First-principles data

PBE0@PBE gives a 2D sheet of HfPtS₂Se₂ (+3.2% in-plane biaxial strain) a calculated band gap of 2.10 eV.